ordered ZnSe₀.₁₂₅Te₀.₈₇₅ (P3m1) / r2SCAN / enthalpy of formation -0.6 eV atom⁻¹
intermetallic WRh₃ (P6₃/mmc) / PET-OMat-S (machine-learned potential) / enthalpy of formation -0.3 eV atom⁻¹
Ag₂Ga₂Mg₂S₅Se (P1) / r2SCAN+D3(BJ) / enthalpy of formation -1.0 eV atom⁻¹
ordered In₀.₇₅Ga₀.₂₅Sb (Pm) / PBEsol / enthalpy of formation -0.1 eV atom⁻¹
Ge₂MoSi₂Ti (Amm2) / r2SCAN / enthalpy of formation -0.3 eV atom⁻¹
hafnium tantalum niobium carbide HfTaNb₂C₂ (P3m1) / HSE06 (remark: doubtful: it includes the strain energy of another functional's geometry) / enthalpy of formation -0.7 eV atom⁻¹
strontium molybdenum fluoride SrMoF₆ (C2/m) / LDA (remark: doubtful: it includes the strain energy of another functional's geometry) / enthalpy of formation -3.4 eV atom⁻¹
BaPt4Al (F-43m) / SCAN+rVV10 / enthalpy of formation -0.5 eV atom⁻¹
sodium aluminum telluride NaAlTe₂ (R-3m) / PBEsol / enthalpy of formation -0.6 eV atom⁻¹
MgTiCu4 (F-43m) / r2SCAN+SOC / enthalpy of formation -0.1 eV atom⁻¹
intermetallic LaZnGa₂Al₄ (P4/mmm) / optB86b-vdW / enthalpy of formation -0.3 eV atom⁻¹
K₃Lu₃S₄Se₂ (C2/m) / PBEsol / enthalpy of formation -1.8 eV atom⁻¹